Crystal  Space group  System  Method  Remark  Result
Sn2Cd3SSe4  R3m  -  vdW-DF2  -  computed energy band gap 0.00 eV
Rb4CsCl5  Immm  -  DFT (PBEsol)  -  electron effective mass m* 0.41 m₀
MnCdSe2  Pmm2  -  MACE-MPA-0 (machine-learned potential)  not the ground state  softest optical mode frequency at q = 0 (negative if unstable) 27.83 cm-1
CuIrLi4  I422  -  DFT (r2SCAN)  -  ρ × λ parallel to the c axis 14.55 10⁻¹⁶ Ω m²
Ca4SSe3  Cmmm  -3.6% biaxial strain in the (001) plane, other dimensions held  DFT (r2SCAN)  -  softest optical mode frequency at q = 0 (negative if unstable) 88.71 cm-1; average ε_∞ 5.146; polarization-averaged long-wavelength refractive index 2.268
TiHfNi  Fmmm  -  DFT (PBEsol)  -  softest optical mode frequency at q = 0 (negative if unstable) 91.43 cm-1; electron-phonon coupling strength λ 0.605; mean free path of electrons at 300 K 1.887 nm
GaIn4P3As2  R3m  +3% uniaxial strain parallel to [11-20]  MACE-MPA-0 (machine-learned potential)  -  volume 27.0 Å^3/atom
Hf3ZrC4  Cmmm  -  DFT (PBEsol)  -  electron-phonon resistivity at 300 K 14.8 μΩ cm
ZnSn2  Fm-3m  -  r²SCAN+rVV10  -  volume 24.5 Å^3/atom
2H-AlAuO2  -  -  DFT (PBEsol)  -  isotropic average of the lattice thermal conductivity tensor at 300 K 37.97 W/m·K; κ_L (⊥ c, 300 K) 40.96 W/m·K; lattice thermal conductivity in the c direction at 300 K 31.99 W/m·K; average lattice thermal conductivity of the isotopically pure crystal at 300 K 38.02 W/m·K
MgCdSnS3  P3m1  -  DFT (PBEsol)  without LO-TO splitting  highest Γ-point phonon frequency 289 cm-1
GaPtHfLi  F-43m  -  DFT (r2SCAN)  -  volume 15.3 Å^3/atom